DFT results

1. interstitial H in amorphous In-Sb oxide (In:Sb = 5:1), charge -1, with H bonded to In at 1.86 Å, and 2.64 Å from the nearest O: DFT-r2SCAN (remark: a learned potential made the glass; this method's wavenumbers just missed their lab check) ω_max of H (harmonic) 1285 1/cm, Bader charge of H -0.47 e
2. an O vacancy holding one H in amorphous In-Sn-Zn oxide (In:Sn:Zn = 4:1:1), charge -1, with H bonded to In at 1.82 Å, Sn at 2.25 Å, In at 2.41 Å, and 2.64 Å from the nearest O: DFT-r2SCAN (remark: a learned potential made the glass; this method's wavenumbers just missed their lab check) ω_max of H (harmonic) 1362 1/cm, Bader charge of H -0.47 e
3. interstitial H in amorphous In-Sn oxide (In:Sn = 5:1), charge -1, with H bonded to In at 1.83 Å, Sn at 1.95 Å, and 2.13 Å from the nearest O: DFT-r2SCAN (remark: a learned potential made the glass; this method's wavenumbers just missed their lab check) ω_max of H (harmonic) 1383 1/cm, Bader charge of H -0.39 e
4. an O vacancy holding one H in amorphous Ga-Sn oxide (Ga:Sn = 1:1), charge -1, with H bonded to Ga at 1.52 Å, and 2.46 Å from the nearest O: DFT-r2SCAN (remark: a learned potential made the glass; this method's wavenumbers just missed their lab check) ω_max of H (harmonic) 2085 1/cm, Bader charge of H -0.41 e
5. single H trapped at an O vacancy in amorphous In–Y–O with an In:Y cation ratio of 5:1, charge -1, with H bonded to In at 1.87 Å, In at 2.04 Å, and 2.71 Å from the nearest O: DFT-r2SCAN (remark: a learned potential made the glass; this method's wavenumbers just missed their lab check) ω_max of H (harmonic) 1416 1/cm, Bader charge of H -0.48 e
6. single H trapped at an O vacancy in amorphous In–Si–O with an In:Si cation ratio of 5:1, charge +1, with H bonded to In at 1.83 Å, In at 1.94 Å, and 2.67 Å from the nearest O: DFT-r2SCAN (remark: a learned potential made the glass; this method's wavenumbers just missed their lab check) ω_max of H (harmonic) 1487 1/cm, Bader charge of H -0.38 e
7. an O vacancy holding one H in amorphous SnO2, charge -1, with H bonded to Sn at 1.72 Å, and 2.41 Å from the nearest O: DFT-r2SCAN (remark: a learned potential made the glass; this method's wavenumbers just missed their lab check) ω_max of H (harmonic) 1827 1/cm, Bader charge of H -0.36 e
8. single H trapped at an O vacancy in amorphous In–Al–O with an In:Al cation ratio of 2:1, charge -1, with H bonded to In at 1.83 Å, In at 2.30 Å, and 2.57 Å from the nearest O: DFT-r2SCAN (remark: a learned potential made the glass; this method's wavenumbers just missed their lab check) ω_max of H (harmonic) 1465 1/cm, Bader charge of H -0.48 e
9. interstitial H in amorphous In-W oxide (In:W = 14:1), charge -1, with H bonded to In at 1.73 Å, and 2.48 Å from the nearest O: DFT-r2SCAN (remark: a learned potential made the glass; this method's wavenumbers just missed their lab check) ω_max of H (harmonic) 1705 1/cm, Bader charge of H -0.32 e
10. H interstitial in amorphous In-Ga-Sn-Zn-O with atomic ratio In:Ga:Sn:Zn = 2:1:1:2, charge -1, with H bonded to In at 1.83 Å, In at 1.99 Å, and 2.44 Å from the nearest O: DFT-r2SCAN (remark: a learned potential made the glass; this method's wavenumbers just missed their lab check) ω_max of H (harmonic) 1511 1/cm, Bader charge of H -0.44 e
11. single H trapped at an O vacancy in amorphous In–Nb–O with an In:Nb cation ratio of 5:1, charge -1, with H bonded to Nb at 1.78 Å, and 2.44 Å from the nearest O: DFT-r2SCAN (remark: a learned potential made the glass; this method's wavenumbers just missed their lab check) ω_max of H (harmonic) 1728 1/cm, Bader charge of H -0.44 e
12. single H trapped at an O vacancy in amorphous In–Si–O with an In:Si cation ratio of 14:1, charge -1, with H bonded to In at 1.82 Å, In at 2.21 Å, and 2.65 Å from the nearest O: DFT-r2SCAN (remark: a learned potential made the glass; this method's wavenumbers just missed their lab check) ω_max of H (harmonic) 1400 1/cm, Bader charge of H -0.48 e
13. H at an interstitial site in amorphous Ga-Sn-Zn oxide (Ga:Sn:Zn = 1:2:4 at. ratio), charge -1, with H bonded to Zn at 1.76 Å, Sn at 1.77 Å, and 2.50 Å from the nearest O: DFT-r2SCAN (remark: a learned potential made the glass; this method's wavenumbers just missed their lab check) ω_max of H (harmonic) 1812 1/cm, Bader charge of H -0.41 e
14. H at an interstitial site in amorphous In-Ga-Mg oxide (In:Ga:Mg = 1:1:1 at. ratio), charge -1, with H bonded to In at 1.74 Å, Mg at 2.02 Å, and 2.45 Å from the nearest O: DFT-r2SCAN (remark: a learned potential made the glass; this method's wavenumbers just missed their lab check) ω_max of H (harmonic) 1863 1/cm, Bader charge of H -0.48 e
15. a-In-Hf-O (In:Hf = 5:1) containing an H_i defect, charge -1, with H bonded to In at 1.82 Å, In at 1.89 Å, and 2.44 Å from the nearest O: DFT-r2SCAN (remark: a learned potential made the glass; this method's wavenumbers just missed their lab check) ω_max of H (harmonic) 1706 1/cm, Bader charge of H -0.43 e